Simulation summary

Calculations on the reaction O-[C3H9Si]* + Ru(EtCp)2 → O-Ru(EtCp)* + [C3H9Si]EtCp (Ru(EtCp)2 = bis(ethylcyclopentadienyl)ruthenium) at a full inhibitor layer of (dimethylamino)trimethylsilane (bound by SiMe3(NMe2) + H* → SiC3H9* + C2H7N; 2.8 per nm²), less one molecule per cell, on amorphous SiO$_2$ surface bearing 4.1 OH groups per nm² (simulation cell cross-section 1.45 nm²) with rev-vdW-DF2//r2SCAN+rVV10 (remark: not checked against measurements; one patch of a glass that a learned potential made; the separated products may be too high; the slab has a lower form) yield a reaction energy from the separated reactants to the separated products of 3.70 eV.
With r²SCAN, we obtain for an O atom (bonded to 3 Ga; 3.77 Å from the defect) at an O vacancy holding two H (charge +2; as one H on metal and a hydroxyl; the missing O was bonded to 2 In, 1 Ga and 1 Zn; nearest metals Zn at 2.0 Å, Ga at 2.1 Å, In at 2.5 Å, In at 2.9 Å and Ga at 3.2 Å) in amorphous mixed oxide of indium, gallium and zinc in the atomic proportions 1:2:1 (remark: not checked against measurements; a learned potential made the glass; without the cell's charged background, about 0.2 eV higher per unit of positive charge; with the core hole its sign may differ) an O 1s XPS binding energy shift (initial-state approximation) referenced to the mean of all O sites in the defect-free film of 0.37 eV and an initial-state oxygen 1s core-electron binding energy minus that of the same atom without the defect of 0.06 eV.
With r²SCAN, we obtain for L12 Cu$_3$Au (remark: not checked against measurements) a ballistic-limit conductance per cross-sectional area, current crossing the (001) plane of 0.783 ×10¹⁵ S/m², a ballistic-limit conductance per cross-sectional area, current crossing the (110) plane of 0.834 ×10¹⁵ S/m², a ballistic-limit conductance per cross-sectional area, current crossing the (111) plane of 0.831 ×10¹⁵ S/m² and a direction-averaged specific Sharvin conductance of 0.814 ×10¹⁵ S/m².
With scalar-relativistic r2SCAN, we obtain for the bromine–rhodium neutral-atom pair in isolation (lowest-energy state found, separate α and β spatial orbitals) (remark: the basis may hold a barely bound electron too tightly) a ⟨S²⟩ at 0.35 Å of 1.00 and a ⟨S²⟩ at 0.4 Å of 2.00.
With LDA, we obtain for ML GeSe (structure type: SnS) (strained by +2% along armchair and clamped along zigzag, atoms relaxed from a polar structure) (remark: not checked against measurements) a σ$_{armchair}$ (2D, tension positive) of 0.65 N/m and a normal component of the 2D stress tensor along zigzag (tension-positive convention) of 0.49 N/m.
With harmonic transition-state theory on r2SCAN+rVV10//rev-vdW-DF2, we obtain for BN* dissociation to B* and N* on δ-Ni$_2$Si(100) with Ni termination (indexed with b < a < c) (remark: the same calculation in rev-vdW-DF2 missed its lab check on barriers; the saddle has no imaginary mode on a rigid slab; the surface itself rearranges) a log10 of the forward rate constant in s⁻¹ at 200 °C of -8.5, a log10 of the forward rate constant in s⁻¹ at 300 °C of -4.8, a log10 of the forward rate constant in s⁻¹ at 400 °C of -2.2 and a log10(k$_{rev}$/s⁻¹) at 300 °C, per site at unit coverages of 5.4.
With HSE06 ΔSCF on r2SCAN+rVV10 geometries, we obtain for an S atom (bonded to 2 Si of the surface) of adsorbed atomic S on (2×1)-reconstructed Si(100) surface with each dimer atom capped by one Cl (surface coverage 0.85 nm⁻²) (remark: its lab check passed, but had no case like this; a bond of the surface opens) a S 2p3/2 core ionization energy (relative to the vacuum level of the surface with no adsorbate, calibrated using one experimental peak) of 167.49 eV.
With r²SCAN, we obtain for (Ca, Ta) co-doped layered hexagonal AlN with 4.17% Ca and 2.08% Ta on the cation sites, layers held flat (no applied stress, one SQS realization with cell contents Al$_{45}$Ca$_2$TaN$_{48}$) (remark: not checked against measurements) a relative energy with respect to the wurtzite phase of 209.9 meV per formula unit.
With r2SCAN+rVV10, we obtain for the (110) 180° domain wall in orthorhombic Pca21 Zr$_{0.75}$Hf$_{0.25}$O$_2$ (with the tetragonal pattern kept and the polar layers in register, cations ordered with one Hf in each 12-atom cell) (remark: not checked against measurements) a calculated band gap E$_g$ (of a single domain, on the supercell's k-mesh) of 4.48 eV, a calculated band gap E$_g$ (with the walls, on the supercell's k-mesh) of 4.39 eV, a ΔE$_{VBM}$ relative to a single domain of 0.08 eV and an E$_c$ − E$_c$(single domain) of -0.01 eV.
Calculations on wurtzite GaN with Y on 16.7% of the cation sites ((0001) film at -3% biaxial strain, one quasi-random Ga40Y8N48 cell) with r2SCAN+rVV10 yield a volumetric mass density of 6.114 g/cm3, an effective polar phonon frequency perpendicular to the c axis of 539 1/cm and an effective polar phonon frequency along c of 505 1/cm.
Calculations on an O atom (bonded to 2 In and 1 Zn; to 3 In and 1 Zn without the defect; 3.85 Å from the defect) at an O vacancy holding one H (charge -1; as H on metal; the missing O was bonded to 1 In, 1 Ga and 1 Zn; nearest metals Ga at 1.4 Å, In at 1.7 Å, Zn at 2.2 Å, Zn at 3.3 Å and In at 3.5 Å) in amorphous InGaZnO4 with r²SCAN (remark: not checked against measurements; a learned potential made the glass; metals trap two of the electrons, and in HSE06 such forms are almost never as stable as charge +1; without the cell's charged background, about 0.2 eV higher per unit of positive charge; with the core hole its sign may differ) yield an O 1s XPS binding energy shift (initial-state approximation) referenced to the mean of all O sites in the defect-free film of -0.35 eV and an initial-state oxygen 1s core-electron binding energy minus that of the same atom without the defect of -0.14 eV.
With rev-vdW-DF2, we obtain for cyclo-CH$_2$CH$_2$CH$_2$CH$_2$CH$_2$CH$_2$CH$_2$CH adsorbed on Ir(111) (remark: this method missed its lab check) an E$_f$ (vs. CH$_4$(g), H$_2$(g)) of 5.10 eV.